Simulation summary

compound; system; theory; remark; thermochemical threshold energy at 0 K [eV]
the gas-phase ion-pair formation e⁻ + Hf(O)H → HfO⁺ + H⁻ + e⁻; -; r2SCAN-D4//ωB97X-D3(BJ); not checked against measurements; 9.58
gas-phase dissociative ionization e⁻ + ZnMe(NMe2) → ZnMe⁺ + NMe2 + 2 e⁻; -; PBE0-D3(BJ)//ωB97X-D3(BJ); not checked against measurements; 10.10
the gas-phase dissociative ionization e⁻ + YMeCl2 → YMeCl + Cl⁺ + 2 e⁻; -; ωB97M-V//ωB97X-D3(BJ); not checked against measurements; 18.39
the gas-phase dissociative ionization e⁻ + SiH2=NH → SiH2N⁺ (rearranged) + H + 2 e⁻; parent molecule: silanimine; ωB97M-V//ωB97X-D3(BJ); not checked against measurements; 11.70
gas-phase ion-pair formation e⁻ + Rh(acac) → Rh⁺ + acac⁻ + e⁻; acac: acetylacetonato; PBE0-D3(BJ)//ωB97X-D3(BJ); "not checked against measurements; a ground state's spin is unsure; an atom's spin-orbit lowering may be too small"; 8.06
gas-phase dissociative electron attachment e⁻ + Si(NMe2) → Si + NMe2⁻; -; B2GP-PLYP-D3(BJ)//ωB97X-D3(BJ); not checked against measurements; 3.47
reaction MoF3(g) + e⁻ → MoF2⁺(g) + F(g) + 2e⁻; -; PBE0-D3(BJ)//ωB97X-D3(BJ); not checked against measurements; 14.11
Ru(CO)2⁻ formation by electron attachment to gas-phase RuF(CO)2 with loss of a neutral fluorine atom; -; PBE0-D3(BJ)//ωB97X-D3(BJ); not checked against measurements; 3.41
dipolar dissociation (DD) channel e⁻ + AlOI → O⁻ + [AlI]⁺ + e⁻ (gas phase); -; r2SCAN-D4//ωB97X-D3(BJ); not checked against measurements; 11.67
gas-phase EI fragmentation pathway HfO(OH)2 + e⁻ → Hf(OH)2 + O⁺ + 2e⁻; -; B2GP-PLYP-D3(BJ)//ωB97X-D3(BJ); not checked against measurements; 20.59
the gas-phase dissociative ionization e⁻ + RuF2(OH) → RuF2 + OH⁺ + 2 e⁻; -; ωB97M-V//ωB97X-D3(BJ); not checked against measurements; 15.39
the gas-phase dissociative electron attachment e⁻ + SeMe(SH) → Se(SH) + CH3⁻; -; CCSD(T)//ωB97X-D3(BJ); not checked against measurements; 2.32
gas-phase dissociative ionization e⁻ + BMe2(NEt2) → BMe2⁺ + NEt2 + 2 e⁻; -; B2GP-PLYP-D3(BJ)//ωB97X-D3(BJ); not checked against measurements; 11.22
gas-phase dissociative ionization e⁻ + GaMe2(SMe) → GaMe2⁺ + SMe + 2 e⁻; -; PBE0-D3(BJ)//ωB97X-D3(BJ); not checked against measurements; 9.42
gas-phase dissociative ionization e⁻ + GeH3(SMe) → GeH2(SMe) + H⁺ + 2 e⁻; -; CCSD(T)//ωB97X-D3(BJ); not checked against measurements; 17.06
the gas-phase ion-pair formation e⁻ + Cu(OAc) → Cu⁺ + OAc⁻ + e⁻; -; ωB97M-V//ωB97X-D3(BJ); not checked against measurements; 8.04